When tetragonal Ca1 Li2 O4 Si1 (I-42m) is calculated with r²SCAN, the largest squared coupling factor of the longitudinal thickness mode is 4.9 %, the d33,max is 7.3 pC/N, the highest longitudinal piezoelectric stress constant is 0.89 C/m2, the maximum effective transverse piezoelectric coefficient e31,f is 1.42 C/m2, the piezoelectric voltage coefficient g33 along the direction of its maximum is 79.9 mV m/N and the maximum energy harvesting figure of merit e31,f²/ε is 19.0 GPa.
We ran r²SCAN on vuagnatite (CaAlSiO4(OH)) and found that its largest squared coupling factor of the longitudinal thickness mode is 0.1 %, its d33,max is 0.6 pC/N, its highest longitudinal piezoelectric stress constant is 0.11 C/m2, its maximum effective transverse piezoelectric coefficient e31,f is 0.22 C/m2, its piezoelectric voltage coefficient g33 along the direction of its maximum is 8.3 mV m/N and its maximum energy harvesting figure of merit e31,f²/ε is 0.6 GPa.
When monoclinic H1 Li1 S1 (Cc) is calculated with r²SCAN, the largest squared coupling factor of the longitudinal thickness mode is 1.8 %, the highest longitudinal piezoelectric stress constant is 0.14 C/m2, the maximum effective transverse piezoelectric coefficient e31,f is 0.15 C/m2, the maximum energy harvesting figure of merit e31,f²/ε is 0.5 GPa and the hydrostatic piezoelectric strain constant is 3.1 pC/N.
We ran r²SCAN on tetragonal Al1 Na1 S4 Si1 (I-4) and found that its largest squared coupling factor of the longitudinal thickness mode is 3.6 %, its highest longitudinal piezoelectric stress constant is 0.33 C/m2, its maximum effective transverse piezoelectric coefficient e31,f is 0.63 C/m2, its maximum energy harvesting figure of merit e31,f²/ε is 6.0 GPa, its hydrostatic piezoelectric strain constant is 0.0 pC/N and its largest squared coupling factor of the thickness-shear mode is 16.2 %.
When rhombohedral H3 Li1 Mg1 (R3c) is calculated with r²SCAN, the largest squared coupling factor of the longitudinal thickness mode is 0.4 %, the d33,max is 1.6 pC/N, the highest longitudinal piezoelectric stress constant is 0.19 C/m2, the maximum effective transverse piezoelectric coefficient e31,f is 0.20 C/m2, the piezoelectric voltage coefficient g33 along the direction of its maximum is 17.1 mV m/N and the maximum energy harvesting figure of merit e31,f²/ε is 0.4 GPa.
We ran r²SCAN on monoclinic Nb1 O5 P1 (Cc) and found that its largest squared coupling factor of the longitudinal thickness mode is 28.6 %, its d33,max is 19.0 pC/N, its highest longitudinal piezoelectric stress constant is 2.81 C/m2, its maximum effective transverse piezoelectric coefficient e31,f is 1.16 C/m2, its piezoelectric voltage coefficient g33 along the direction of its maximum is 108.0 mV m/N and its maximum energy harvesting figure of merit e31,f²/ε is 7.8 GPa.
When Li2MgBr4 (Pc) is calculated with r²SCAN, the largest squared coupling factor of the longitudinal thickness mode is 6.8 %, the d33,max is 15.9 pC/N, the highest longitudinal piezoelectric stress constant is 0.26 C/m2, the maximum effective transverse piezoelectric coefficient e31,f is 0.19 C/m2, the piezoelectric voltage coefficient g33 along the direction of its maximum is 340.0 mV m/N and the maximum energy harvesting figure of merit e31,f²/ε is 0.9 GPa.
When CsBrO3 (R3m) is calculated with r²SCAN, the largest squared coupling factor of the longitudinal thickness mode is 7.2 %, the d33,max is 14.0 pC/N, the highest longitudinal piezoelectric stress constant is 0.33 C/m2, the piezoelectric voltage coefficient g33 along the direction of its maximum is 264.8 mV m/N, the hydrostatic piezoelectric strain constant is 10.8 pC/N and the maximum shear piezoelectric coefficient is 25.5 pC/N.
When monoclinic Ho1 Na1 O6 Ti2 (Pm) is calculated with r²SCAN, the largest squared coupling factor of the longitudinal thickness mode is 32.6 %, the d33,max is 48.5 pC/N, the highest longitudinal piezoelectric stress constant is 7.76 C/m2, the maximum effective transverse piezoelectric coefficient e31,f is 4.63 C/m2, the piezoelectric voltage coefficient g33 along the direction of its maximum is 50.6 mV m/N and the maximum energy harvesting figure of merit e31,f²/ε is 25.0 GPa.
We ran r²SCAN on trigonal Br3 Cl3 Li4 Na2 (P3m1) and found that its largest squared coupling factor of the longitudinal thickness mode is 5.5 %, its d33,max is 16.1 pC/N, its highest longitudinal piezoelectric stress constant is 0.30 C/m2, its maximum effective transverse piezoelectric coefficient e31,f is 0.33 C/m2, its piezoelectric voltage coefficient g33 along the direction of its maximum is 303.5 mV m/N and its maximum energy harvesting figure of merit e31,f²/ε is 2.1 GPa.
When hexagonal Ag1 La3 S7 Si1 (P6_3) is calculated with r²SCAN, the largest squared coupling factor of the longitudinal thickness mode is 0.9 %, the d33,max is 7.2 pC/N, the highest longitudinal piezoelectric stress constant is 0.39 C/m2, the maximum effective transverse piezoelectric coefficient e31,f is 0.52 C/m2, the piezoelectric voltage coefficient g33 along the direction of its maximum is 49.4 mV m/N and the maximum energy harvesting figure of merit e31,f²/ε is 1.9 GPa.
We ran r2SCAN+rVV10 on tetragonal Cl4 Li1 Tl1 (I-4) and found that its largest squared coupling factor of the longitudinal thickness mode is 6.0 %, its d33,max is 17.6 pC/N, its highest longitudinal piezoelectric stress constant is 0.28 C/m2, its maximum effective transverse piezoelectric coefficient e31,f is 0.29 C/m2, its piezoelectric voltage coefficient g33 along the direction of its maximum is 279.3 mV m/N and its maximum energy harvesting figure of merit e31,f²/ε is 1.4 GPa.
When orthorhombic Ga1 In1 N2 (Pna2_1) is calculated with r²SCAN, the largest squared coupling factor of the longitudinal thickness mode is 3.0 %, the d33,max is 5.0 pC/N, the highest longitudinal piezoelectric stress constant is 1.03 C/m2, the maximum effective transverse piezoelectric coefficient e31,f is 0.90 C/m2, the piezoelectric voltage coefficient g33 along the direction of its maximum is 42.2 mV m/N and the maximum energy harvesting figure of merit e31,f²/ε is 7.0 GPa.
We ran r²SCAN on KHCO3 (P1) and found that its largest squared coupling factor of the longitudinal thickness mode is 17.1 %, its d33,max is 18.6 pC/N, its highest longitudinal piezoelectric stress constant is 0.95 C/m2, its piezoelectric voltage coefficient g33 along the direction of its maximum is 322.3 mV m/N, its hydrostatic piezoelectric strain constant is 10.2 pC/N and its maximum shear piezoelectric coefficient is 32.3 pC/N.
We ran r²SCAN on Li5H4F (R3m) and found that its largest squared coupling factor of the longitudinal thickness mode is 22.3 %, its d33,max is 28.4 pC/N, its highest longitudinal piezoelectric stress constant is 0.85 C/m2, its maximum effective transverse piezoelectric coefficient e31,f is 0.75 C/m2, its piezoelectric voltage coefficient g33 along the direction of its maximum is 323.7 mV m/N and its maximum energy harvesting figure of merit e31,f²/ε is 8.0 GPa.
We ran r²SCAN on tetragonal Be1 H4 Li2 (I-4) and found that its largest squared coupling factor of the longitudinal thickness mode is 6.2 %, its d33,max is 12.2 pC/N, its highest longitudinal piezoelectric stress constant is 0.39 C/m2, its maximum effective transverse piezoelectric coefficient e31,f is 0.47 C/m2, its piezoelectric voltage coefficient g33 along the direction of its maximum is 208.7 mV m/N and its maximum energy harvesting figure of merit e31,f²/ε is 4.4 GPa.
When tetragonal Ba2 F1 O3 Sc1 (I4mm) is calculated with r²SCAN, the largest squared coupling factor of the longitudinal thickness mode is 9.2 %, the d33,max is 11.2 pC/N, the highest longitudinal piezoelectric stress constant is 1.27 C/m2, the maximum effective transverse piezoelectric coefficient e31,f is 0.55 C/m2, the piezoelectric voltage coefficient g33 along the direction of its maximum is 90.7 mV m/N and the maximum energy harvesting figure of merit e31,f²/ε is 2.5 GPa.
When trigonal Ba3 Ga3 Ge2 O14 Ta1 (P321) is calculated with r²SCAN, the largest squared coupling factor of the longitudinal thickness mode is 1.2 %, the d33,max is 5.5 pC/N, the highest longitudinal piezoelectric stress constant is 0.43 C/m2, the maximum effective transverse piezoelectric coefficient e31,f is 0.62 C/m2, the piezoelectric voltage coefficient g33 along the direction of its maximum is 51.1 mV m/N and the maximum energy harvesting figure of merit e31,f²/ε is 3.7 GPa.
When tetragonal Al2 K1 Na1 S4 (I-4) is calculated with r2SCAN+rVV10, the largest squared coupling factor of the longitudinal thickness mode is 8.7 %, the highest longitudinal piezoelectric stress constant is 0.62 C/m2, the maximum effective transverse piezoelectric coefficient e31,f is 1.47 C/m2, the maximum energy harvesting figure of merit e31,f²/ε is 23.0 GPa, the hydrostatic piezoelectric strain constant is 0.0 pC/N and the largest squared coupling factor of the thickness-shear mode is 36.2 %.
We ran r²SCAN on orthorhombic Bi2 O6 Sr1 Te1 (Cmc2_1) and found that its largest squared coupling factor of the longitudinal thickness mode is 1.8 %, its d33,max is 8.3 pC/N, its highest longitudinal piezoelectric stress constant is 0.61 C/m2, its maximum effective transverse piezoelectric coefficient e31,f is 0.46 C/m2, its piezoelectric voltage coefficient g33 along the direction of its maximum is 43.4 mV m/N and its maximum energy harvesting figure of merit e31,f²/ε is 1.1 GPa.
When trigonal Br1 Cl2 Cs1 Ge1 (P3_1) is calculated with r2SCAN+rVV10, the largest squared coupling factor of the longitudinal thickness mode is 12.0 %, the d33,max is 18.1 pC/N, the highest longitudinal piezoelectric stress constant is 0.51 C/m2, the maximum effective transverse piezoelectric coefficient e31,f is 0.14 C/m2, the piezoelectric voltage coefficient g33 along the direction of its maximum is 182.5 mV m/N and the maximum energy harvesting figure of merit e31,f²/ε is 0.2 GPa.
When Zn(CN)2 (P-43m) is calculated with r²SCAN, the largest squared coupling factor of the longitudinal thickness mode is 0.0 %, the d33,max is 1.4 pC/N, the highest longitudinal piezoelectric stress constant is 0.02 C/m2, the piezoelectric voltage coefficient g33 along the direction of its maximum is 54.4 mV m/N, the hydrostatic piezoelectric strain constant is 0.0 pC/N and the maximum shear piezoelectric coefficient is 2.5 pC/N.
When tetragonal Ca1 Li2 Se4 Sn1 (I-42m) is calculated with r²SCAN, the largest squared coupling factor of the longitudinal thickness mode is 7.9 %, the d33,max is 36.8 pC/N, the highest longitudinal piezoelectric stress constant is 0.74 C/m2, the piezoelectric voltage coefficient g33 along the direction of its maximum is 214.0 mV m/N, the hydrostatic piezoelectric strain constant is 0.0 pC/N and the maximum shear piezoelectric coefficient is 150.7 pC/N.
We ran r²SCAN on wurtzite ZnTe and found that its largest squared coupling factor of the longitudinal thickness mode is 0.2 %, its d33,max is 1.7 pC/N, its highest longitudinal piezoelectric stress constant is 0.15 C/m2, its maximum effective transverse piezoelectric coefficient e31,f is 0.05 C/m2, its piezoelectric voltage coefficient g33 along the direction of its maximum is 18.0 mV m/N and its maximum energy harvesting figure of merit e31,f²/ε is 0.0 GPa.